Computed values

Calculations on a (111) slab of triclinic AgBiFe2O6(O2) (P1, no. 1) (terminated by O over half a layer of O and FeO, from the bulk band edges) with HSE06 hybrid DFT yield an EA of 5.12 eV.
Calculations on orthorhombic Zn2InPN4(120) (Pmn21, no. 31) (terminated by Zn over N, In (out of InN), N (out of InN) and ZnPN2, from the bulk band edges) with HSE06 hybrid DFT yield an EA of 2.78 eV.
With HSE06 hybrid DFT, we obtain for monoclinic Li2Ti6O13(110) (C2/m, no. 12) (terminated by O over O and TiO, from the bulk band edges) an EA of 3.42 eV.
With r2SCAN+rVV10, we obtain for olivine-type Ca2GeS4(010) (terminated by half a layer of Ca over S, from the bulk band edges) an EA of 3.03 eV.